yttrium rhodium oxide (YRh4O8) (space group #166); r2SCAN meta-GGA; imaginary part of the interband dielectric function at 3 eV 5.7; imaginary part of the interband dielectric function at 5 eV 4.3
intermetallic HfPd4Al3 (space group #166); r2SCAN meta-GGA; imaginary part of the interband dielectric function at 0.5 eV 45; imaginary part of the interband dielectric function at 0.75 eV 28; imaginary part of the interband dielectric function at 1 eV 19; imaginary part of the interband dielectric function at 1.25 eV 17; imaginary part of the interband dielectric function at 1.5 eV 15; imaginary part of the interband dielectric function at 2 eV 17
intermetallic CaPd2Ga2 (space group #129); r2SCAN meta-GGA; imaginary part of the interband dielectric function at 3 eV 5.0; imaginary part of the interband dielectric function at 5 eV 5.7
calcium gold silicide (CaAu2Si2) (space group #139); r2SCAN meta-GGA; imaginary part of the interband dielectric function at 3 eV 17; imaginary part of the interband dielectric function at 5 eV 5.5
TmMo6S8 (space group R-3); r2SCAN meta-GGA; imaginary part of the interband dielectric function at 0.5 eV 7.9; imaginary part of the interband dielectric function at 0.75 eV 3.2; imaginary part of the interband dielectric function at 1 eV 2.0; imaginary part of the interband dielectric function at 1.25 eV 1.7; imaginary part of the interband dielectric function at 1.5 eV 4.1; imaginary part of the interband dielectric function at 2 eV 15
intermetallic Ba4Bi3 (space group #220); r2SCAN+rVV10; imaginary part of the interband dielectric function at 0.5 eV 21; imaginary part of the interband dielectric function at 0.75 eV 13; imaginary part of the interband dielectric function at 1 eV 5.5; imaginary part of the interband dielectric function at 1.25 eV 1.9; imaginary part of the interband dielectric function at 1.5 eV 0.53; imaginary part of the interband dielectric function at 2 eV 10
Sc2HgTl (space group Fm-3m); r2SCAN meta-GGA; imaginary part of the interband dielectric function at 3 eV 12; imaginary part of the interband dielectric function at 5 eV 13
scandium cobalt rhodium carbide (ScCoRh2C) (space group #123); r2SCAN meta-GGA; imaginary part of the interband dielectric function at 0.5 eV 37; imaginary part of the interband dielectric function at 0.75 eV 41; imaginary part of the interband dielectric function at 1 eV 33; imaginary part of the interband dielectric function at 1.25 eV 24; imaginary part of the interband dielectric function at 1.5 eV 23; imaginary part of the interband dielectric function at 2 eV 24
Sr6Si2ON (space group #225); r2SCAN+rVV10; imaginary part of the interband dielectric function at 3 eV 8.2; imaginary part of the interband dielectric function at 5 eV 5.3
lanthanum yttrium palladium silicide (LaYPd5Si2) (space group #123); r2SCAN meta-GGA; imaginary part of the interband dielectric function at 3 eV 8.7; imaginary part of the interband dielectric function at 5 eV 7.8
lanthanum iridium silicide (La2Ir5Si4) (space group #69); r2SCAN meta-GGA; imaginary part of the interband dielectric function at 3 eV 11; imaginary part of the interband dielectric function at 5 eV 8.8
intermetallic Pd2CuAu (space group #160); r2SCAN meta-GGA; imaginary part of the interband dielectric function at 3 eV 9.4; imaginary part of the interband dielectric function at 5 eV 5.5